Calculated properties

TiIrGe [P-6m2], (11-20) surface, 4.2 Å film by r2SCAN -> surface energy 1.9 J/m²